| compound | symmetry | case | method | remark | principal ¹³C hyperfine value (smallest in size) [MHz] | principal ¹³C hyperfine value (middle in size) [MHz] | principal ¹³C hyperfine value (largest in size) [MHz] | core-polarization part of the isotropic ¹³C hyperfine coupling [MHz] |
|---|---|---|---|---|---|---|---|---|
| C | Fd-3m | vacancy complexed with a substitutional Sn dopant, charge -1, spin 1/2, about C2h symmetry, nucleus: C with 4 C at 1.51 to 1.55 Å, 1.51 Å from the atom with the most spin, mean of 4 alike | HSE | - | -6.44 | -7.66 | -8.21 | 0.63 |
| 4H-SiC | P63mc | B on Si's site next to Mg on Si's site, 4H polytype, charge -1, spin 1, on the quasi-cubic site of Si and the quasi-cubic site of Si, about C1 symmetry, nucleus: C with 3 Si at 1.85 to 1.86 Å and 1 Mg at 2.16 Å, 3.53 Å from the atom with the most spin | HSE | the ground state is unsure | -1.39 | -2.74 | 71.5 | -28.9 |